collision theory for hard spheres 5 Å across predicts that the gas-phase reaction between TaF<sub>5</sub> and SiF<sub>2</sub> yielding the insertion product Ta(SiF<sub>3</sub>)F<sub>4</sub> (remark: not checked against measurements; no saddle was found, and the real rate may be far lower; may be far slower at low pressure) has a log10 of the upper-bound bimolecular rate constant in cm³/(molecule·s) at 100 °C (high-pressure limit) of -9.5, a log10 of the upper-bound bimolecular rate constant in cm³/(molecule·s) at 200 °C (high-pressure limit) of -9.5, a log10 of the upper-bound bimolecular rate constant in cm³/(molecule·s) at 300 °C (high-pressure limit) of -9.4 and a log10 of the upper-bound bimolecular rate constant in cm³/(molecule·s) at 400 °C (high-pressure limit) of -9.4.
collision-limit rate theory on ωB97M-V//ωB97X-D3(BJ) predicts that the bimolecular gas-phase exchange ScCl<sub>3</sub> + SiH(CH<sub>3</sub>)<sub>3</sub> → ScHCl<sub>2</sub> + SiCl(CH<sub>3</sub>)<sub>3</sub> (remark: not checked against measurements; no saddle was found, and the real rate may be far lower) has a log10 of the upper-bound bimolecular rate constant in cm³/(molecule·s) at 100 °C (high-pressure limit) of -22.7, a log10 of the upper-bound bimolecular rate constant in cm³/(molecule·s) at 200 °C (high-pressure limit) of -19.7, a log10 of the upper-bound bimolecular rate constant in cm³/(molecule·s) at 300 °C (high-pressure limit) of -17.7 and a log10 of the upper-bound bimolecular rate constant in cm³/(molecule·s) at 400 °C (high-pressure limit) of -16.3.
collision theory for hard spheres 5 Å across predicts that the gas-phase ligand exchange AlH(CH3)2 + AlH3 → AlH2(CH3) + AlH2(CH3) (remark: not checked against measurements; no saddle was found, and the real rate may be far lower; the pair may be trapped as a complex) has a log10 of the upper-bound bimolecular rate constant in cm³/(molecule·s) at 100 °C (high-pressure limit) of -9.4, a log10 of the upper-bound bimolecular rate constant in cm³/(molecule·s) at 200 °C (high-pressure limit) of -9.4, a log10 of the upper-bound bimolecular rate constant in cm³/(molecule·s) at 300 °C (high-pressure limit) of -9.3 and a log10 of the upper-bound bimolecular rate constant in cm³/(molecule·s) at 400 °C (high-pressure limit) of -9.3.
collision-limit rate theory on PBE0-D3(BJ)//ωB97X-D3(BJ) gives the gas-phase silylation ScBr3 + SiH2Cl2 → Sc(SiHCl2)Br2 + HBr (remark: not checked against measurements; no saddle was found, and the real rate may be far lower) a log10 of the upper-bound bimolecular rate constant in cm³/(molecule·s) at 100 °C (high-pressure limit) of -30.1, a log10 of the upper-bound bimolecular rate constant in cm³/(molecule·s) at 200 °C (high-pressure limit) of -25.8, a log10 of the upper-bound bimolecular rate constant in cm³/(molecule·s) at 300 °C (high-pressure limit) of -23.0 and a log10 of the upper-bound bimolecular rate constant in cm³/(molecule·s) at 400 °C (high-pressure limit) of -21.0.
collision-limit rate theory on CCSD(T)//ωB97X-D3(BJ) gives the bimolecular gas-phase exchange HfF<sub>4</sub> + AlH(CH<sub>3</sub>)<sub>2</sub> → HfHF<sub>3</sub> + Al(CH<sub>3</sub>)<sub>2</sub>F (remark: not checked against measurements; no saddle was found, and the real rate may be far lower; one step's saddle wasn't found in DFT; the pair may be trapped as a complex) a log10 of the upper-bound bimolecular rate constant in cm³/(molecule·s) at 100 °C (high-pressure limit) of -11.3, a log10 of the upper-bound bimolecular rate constant in cm³/(molecule·s) at 200 °C (high-pressure limit) of -10.7, a log10 of the upper-bound bimolecular rate constant in cm³/(molecule·s) at 300 °C (high-pressure limit) of -10.4 and a log10 of the upper-bound bimolecular rate constant in cm³/(molecule·s) at 400 °C (high-pressure limit) of -10.1.
collision-limit rate theory on r2SCAN-D4//ωB97X-D3(BJ) predicts that the gas-phase ligand exchange Hf(N(CH3)2)4 + AlH3 → HfH(N(CH3)2)3 + AlH2(N(CH3)2) (remark: not checked against measurements; no saddle was found, and the real rate may be far lower; the pair may be trapped as a complex) has a log10 of the upper-bound bimolecular rate constant in cm³/(molecule·s) at 100 °C (high-pressure limit) of -9.4, a log10 of the upper-bound bimolecular rate constant in cm³/(molecule·s) at 200 °C (high-pressure limit) of -9.3, a log10 of the upper-bound bimolecular rate constant in cm³/(molecule·s) at 300 °C (high-pressure limit) of -9.3 and a log10 of the upper-bound bimolecular rate constant in cm³/(molecule·s) at 400 °C (high-pressure limit) of -9.3.
collision theory for hard spheres 5 Å across gives the gas-phase oxidative addition Ir(hfac)(CO) + SiH4 → IrH(SiH3)(hfac)(CO) (hfac: hexafluoroacetylacetonate) (remark: not checked against measurements; no saddle was found, and the real rate may be far lower; may be far slower at low pressure) a log10 of the upper-bound bimolecular rate constant in cm³/(molecule·s) at 100 °C (high-pressure limit) of -9.4, a log10 of the upper-bound bimolecular rate constant in cm³/(molecule·s) at 200 °C (high-pressure limit) of -9.3, a log10 of the upper-bound bimolecular rate constant in cm³/(molecule·s) at 300 °C (high-pressure limit) of -9.3 and a log10 of the upper-bound bimolecular rate constant in cm³/(molecule·s) at 400 °C (high-pressure limit) of -9.3.
collision-limit rate theory on CCSD(T)//ωB97X-D3(BJ) gives the bimolecular gas-phase exchange HfI<sub>4</sub> + AlH<sub>3</sub> → HfHI<sub>3</sub> + AlH<sub>2</sub>I (remark: not checked against measurements; no saddle was found, and the real rate may be far lower) a log10 of the upper-bound bimolecular rate constant in cm³/(molecule·s) at 100 °C (high-pressure limit) of -13.8, a log10 of the upper-bound bimolecular rate constant in cm³/(molecule·s) at 200 °C (high-pressure limit) of -12.4, a log10 of the upper-bound bimolecular rate constant in cm³/(molecule·s) at 300 °C (high-pressure limit) of -11.4 and a log10 of the upper-bound bimolecular rate constant in cm³/(molecule·s) at 400 °C (high-pressure limit) of -10.7.
collision-limit rate theory on ωB97M-V//ωB97X-D3(BJ) gives the abstraction reaction TiCl<sub>3</sub> + H → TiCl<sub>2</sub> + HCl in the gas phase (remark: not checked against measurements; no saddle was found, and the real rate may be far lower; one step's saddle wasn't found in DFT) a log10 of the upper-bound bimolecular rate constant in cm³/(molecule·s) at 100 °C (high-pressure limit) of -8.7, a log10 of the upper-bound bimolecular rate constant in cm³/(molecule·s) at 200 °C (high-pressure limit) of -8.6, a log10 of the upper-bound bimolecular rate constant in cm³/(molecule·s) at 300 °C (high-pressure limit) of -8.6 and a log10 of the upper-bound bimolecular rate constant in cm³/(molecule·s) at 400 °C (high-pressure limit) of -8.5.
collision theory for hard spheres 5 Å across gives the gas-phase ligand exchange MoCl4 + AlH3 → MoHCl3 + AlH2Cl (remark: not checked against measurements; no saddle was found, and the real rate may be far lower) a log10 of the upper-bound bimolecular rate constant in cm³/(molecule·s) at 100 °C (high-pressure limit) of -9.4, a log10 of the upper-bound bimolecular rate constant in cm³/(molecule·s) at 200 °C (high-pressure limit) of -9.3, a log10 of the upper-bound bimolecular rate constant in cm³/(molecule·s) at 300 °C (high-pressure limit) of -9.3 and a log10 of the upper-bound bimolecular rate constant in cm³/(molecule·s) at 400 °C (high-pressure limit) of -9.2.
collision theory for hard spheres 5 Å across gives the gas-phase ligand exchange Ta(CH3O)5 + BH3 → TaH(CH3O)4 + BH2OCH3 (remark: not checked against measurements; no saddle was found, and the real rate may be far lower) a log10 of the upper-bound bimolecular rate constant in cm³/(molecule·s) at 100 °C (high-pressure limit) of -9.2, a log10 of the upper-bound bimolecular rate constant in cm³/(molecule·s) at 200 °C (high-pressure limit) of -9.2, a log10 of the upper-bound bimolecular rate constant in cm³/(molecule·s) at 300 °C (high-pressure limit) of -9.1 and a log10 of the upper-bound bimolecular rate constant in cm³/(molecule·s) at 400 °C (high-pressure limit) of -9.1.
collision theory for hard spheres 5 Å across gives the gas-phase reaction between Ga(CH<sub>3</sub>)<sub>3</sub> and SiF<sub>2</sub> yielding the insertion product Ga(SiF<sub>2</sub>CH<sub>3</sub>)(CH<sub>3</sub>)<sub>2</sub> (remark: not checked against measurements; no saddle was found, and the real rate may be far lower; may be far slower at low pressure) a log10 of the upper-bound bimolecular rate constant in cm³/(molecule·s) at 100 °C (high-pressure limit) of -9.5, a log10 of the upper-bound bimolecular rate constant in cm³/(molecule·s) at 200 °C (high-pressure limit) of -9.4, a log10 of the upper-bound bimolecular rate constant in cm³/(molecule·s) at 300 °C (high-pressure limit) of -9.4 and a log10 of the upper-bound bimolecular rate constant in cm³/(molecule·s) at 400 °C (high-pressure limit) of -9.3.
collision-limit rate theory on PBE0-D3(BJ)//ωB97X-D3(BJ) predicts that the gas-phase ligand exchange ScBr3 + AlH(CH3)2 → ScHBr2 + Al(CH3)2Br (remark: not checked against measurements; no saddle was found, and the real rate may be far lower; the pair may be trapped as a complex) has a log10 of the upper-bound bimolecular rate constant in cm³/(molecule·s) at 100 °C (high-pressure limit) of -16.0, a log10 of the upper-bound bimolecular rate constant in cm³/(molecule·s) at 200 °C (high-pressure limit) of -14.3, a log10 of the upper-bound bimolecular rate constant in cm³/(molecule·s) at 300 °C (high-pressure limit) of -13.2 and a log10 of the upper-bound bimolecular rate constant in cm³/(molecule·s) at 400 °C (high-pressure limit) of -12.5.
collision-limit rate theory on PW6B95-D3(BJ)//ωB97X-D3(BJ) gives the bimolecular oxidative-addition reaction between Pt(CH<sub>3</sub>)<sub>2</sub>(g) and SiH<sub>2</sub>Cl<sub>2</sub>(g) producing PtH(SiHCl<sub>2</sub>)(CH<sub>3</sub>)<sub>2</sub>(g) (remark: the same calculation in ωB97M-V missed its lab check on rates; no saddle was found, and the real rate may be far lower; a species has a lower, rearranged form; may be far slower at low pressure; the bond is only partly broken in the product) a log10 of the upper-bound bimolecular rate constant in cm³/(molecule·s) at 100 °C (high-pressure limit) of -9.6, a log10 of the upper-bound bimolecular rate constant in cm³/(molecule·s) at 200 °C (high-pressure limit) of -9.5, a log10 of the upper-bound bimolecular rate constant in cm³/(molecule·s) at 300 °C (high-pressure limit) of -9.5 and a log10 of the upper-bound bimolecular rate constant in cm³/(molecule·s) at 400 °C (high-pressure limit) of -9.5.
collision-limit rate theory on r2SCAN-D4//ωB97X-D3(BJ) predicts that the gas-phase ligand-exchange reaction TiBr4 + AlCl3 → TiBr3Cl + AlBrCl2 (remark: not checked against measurements; no saddle was found, and the real rate may be far lower) has a log10 of the upper-bound bimolecular rate constant in cm³/(molecule·s) at 100 °C (high-pressure limit) of -9.7, a log10 of the upper-bound bimolecular rate constant in cm³/(molecule·s) at 200 °C (high-pressure limit) of -9.6, a log10 of the upper-bound bimolecular rate constant in cm³/(molecule·s) at 300 °C (high-pressure limit) of -9.6 and a log10 of the upper-bound bimolecular rate constant in cm³/(molecule·s) at 400 °C (high-pressure limit) of -9.6.
collision-limit rate theory on PW6B95-D3(BJ)//ωB97X-D3(BJ) predicts that the gas-phase ligand exchange NbF5 + TiCl4 → NbClF4 + TiCl3F (remark: not checked against measurements; no saddle was found, and the real rate may be far lower; one step's saddle wasn't found in DFT) has a log10 of the upper-bound bimolecular rate constant in cm³/(molecule·s) at 100 °C (high-pressure limit) of -9.8, a log10 of the upper-bound bimolecular rate constant in cm³/(molecule·s) at 200 °C (high-pressure limit) of -9.7, a log10 of the upper-bound bimolecular rate constant in cm³/(molecule·s) at 300 °C (high-pressure limit) of -9.6 and a log10 of the upper-bound bimolecular rate constant in cm³/(molecule·s) at 400 °C (high-pressure limit) of -9.6.
collision-limit rate theory on r2SCAN-D4//ωB97X-D3(BJ) gives the gas-phase reaction Al(CH3CH(CH3)O)(CH3)2 + B(OH)(OSiH3)2 → Al(OB(OSiH3)2)(CH3)2 + CH3CH(CH3)OH (second reactant: a molecular model of boron's hydroxyl; surface modeled: silica) (remark: not checked against measurements; no saddle was found, and the real rate may be far lower; the pair has a much lower bound form, so the molecule may stay on the site instead; the new group bends back onto the metal, which a surface may not allow) a log10 of the upper-bound bimolecular rate constant in cm³/(molecule·s) at 100 °C (high-pressure limit) of -9.6, a log10 of the upper-bound bimolecular rate constant in cm³/(molecule·s) at 200 °C (high-pressure limit) of -9.5, a log10 of the upper-bound bimolecular rate constant in cm³/(molecule·s) at 300 °C (high-pressure limit) of -9.5 and a log10 of the upper-bound bimolecular rate constant in cm³/(molecule·s) at 400 °C (high-pressure limit) of -9.5.
collision-limit rate theory on ωB97M-V//ωB97X-D3(BJ) predicts that the gas-phase protolysis Cu(Me-amd) + CH3OH → Cu(CH3O) + HMe-amd (HMe-amd: N,N'-dimethylacetamidine, Me-amd: N,N'-dimethylacetamidinate) (remark: this method missed its lab check on rates; no saddle was found, and the real rate may be far lower; the pair may be trapped as a complex) has a log10 of the upper-bound bimolecular rate constant in cm³/(molecule·s) at 100 °C (high-pressure limit) of -16.2, a log10 of the upper-bound bimolecular rate constant in cm³/(molecule·s) at 200 °C (high-pressure limit) of -14.6, a log10 of the upper-bound bimolecular rate constant in cm³/(molecule·s) at 300 °C (high-pressure limit) of -13.5 and a log10 of the upper-bound bimolecular rate constant in cm³/(molecule·s) at 400 °C (high-pressure limit) of -12.7.
collision-limit rate theory on CCSD(T)//ωB97X-D3(BJ) gives the gas-phase protolysis CuCl + (CH3)3CNH2 → Cu((CH3)3CNH) + HCl (remark: the same calculation in ωB97M-V missed its lab check on rates; no saddle was found, and the real rate may be far lower; the pair may be trapped as a complex) a log10 of the upper-bound bimolecular rate constant in cm³/(molecule·s) at 100 °C (high-pressure limit) of -27.1, a log10 of the upper-bound bimolecular rate constant in cm³/(molecule·s) at 200 °C (high-pressure limit) of -23.4, a log10 of the upper-bound bimolecular rate constant in cm³/(molecule·s) at 300 °C (high-pressure limit) of -20.9 and a log10 of the upper-bound bimolecular rate constant in cm³/(molecule·s) at 400 °C (high-pressure limit) of -19.2.
collision-limit rate theory on ωB97M-V//ωB97X-D3(BJ) predicts that the bimolecular gas-phase exchange TiBr<sub>4</sub> + AlH(CH<sub>3</sub>)<sub>2</sub> → TiHBr<sub>3</sub> + Al(CH<sub>3</sub>)<sub>2</sub>Br (remark: not checked against measurements; no saddle was found, and the real rate may be far lower) has a log10 of the upper-bound bimolecular rate constant in cm³/(molecule·s) at 100 °C (high-pressure limit) of -9.5, a log10 of the upper-bound bimolecular rate constant in cm³/(molecule·s) at 200 °C (high-pressure limit) of -9.5, a log10 of the upper-bound bimolecular rate constant in cm³/(molecule·s) at 300 °C (high-pressure limit) of -9.4 and a log10 of the upper-bound bimolecular rate constant in cm³/(molecule·s) at 400 °C (high-pressure limit) of -9.4.
collision-limit rate theory on PW6B95-D3(BJ)//ωB97X-D3(BJ) gives the bimolecular gas-phase exchange CoCl<sub>2</sub> + BH<sub>3</sub> → CoHCl + BH<sub>2</sub>Cl (remark: not checked against measurements; no saddle was found, and the real rate may be far lower) a log10 of the upper-bound bimolecular rate constant in cm³/(molecule·s) at 100 °C (high-pressure limit) of -16.1, a log10 of the upper-bound bimolecular rate constant in cm³/(molecule·s) at 200 °C (high-pressure limit) of -14.3, a log10 of the upper-bound bimolecular rate constant in cm³/(molecule·s) at 300 °C (high-pressure limit) of -13.2 and a log10 of the upper-bound bimolecular rate constant in cm³/(molecule·s) at 400 °C (high-pressure limit) of -12.3.
collision-limit rate theory on PBE0-D3(BJ)//ωB97X-D3(BJ) gives the gas-phase ligand-exchange reaction TiI4 + BH3 → TiHI3 + BH2I (remark: not checked against measurements; no saddle was found, and the real rate may be far lower) a log10 of the upper-bound bimolecular rate constant in cm³/(molecule·s) at 100 °C (high-pressure limit) of -21.1, a log10 of the upper-bound bimolecular rate constant in cm³/(molecule·s) at 200 °C (high-pressure limit) of -18.1, a log10 of the upper-bound bimolecular rate constant in cm³/(molecule·s) at 300 °C (high-pressure limit) of -16.1 and a log10 of the upper-bound bimolecular rate constant in cm³/(molecule·s) at 400 °C (high-pressure limit) of -14.7.
collision-limit rate theory on PW6B95-D3(BJ)//ωB97X-D3(BJ) gives the protonolysis reaction PtCl2(CO)2 + HN(CH3)2 → Pt(N(CH3)2)Cl(CO)2 + HCl in the gas phase (remark: the same calculation in ωB97M-V missed its lab check on rates; no saddle was found, and the real rate may be far lower) a log10 of the upper-bound bimolecular rate constant in cm³/(molecule·s) at 100 °C (high-pressure limit) of -22.6, a log10 of the upper-bound bimolecular rate constant in cm³/(molecule·s) at 200 °C (high-pressure limit) of -20.1, a log10 of the upper-bound bimolecular rate constant in cm³/(molecule·s) at 300 °C (high-pressure limit) of -18.4 and a log10 of the upper-bound bimolecular rate constant in cm³/(molecule·s) at 400 °C (high-pressure limit) of -17.2.
collision-limit rate theory on ωB97M-V//ωB97X-D3(BJ) predicts that the bimolecular gas-phase exchange HfF<sub>4</sub> + AlI<sub>3</sub> → HfF<sub>3</sub>I + AlFI<sub>2</sub> (remark: not checked against measurements; no saddle was found, and the real rate may be far lower; the pair may be trapped as a complex) has a log10 of the upper-bound bimolecular rate constant in cm³/(molecule·s) at 100 °C (high-pressure limit) of -9.9, a log10 of the upper-bound bimolecular rate constant in cm³/(molecule·s) at 200 °C (high-pressure limit) of -9.8, a log10 of the upper-bound bimolecular rate constant in cm³/(molecule·s) at 300 °C (high-pressure limit) of -9.7 and a log10 of the upper-bound bimolecular rate constant in cm³/(molecule·s) at 400 °C (high-pressure limit) of -9.7.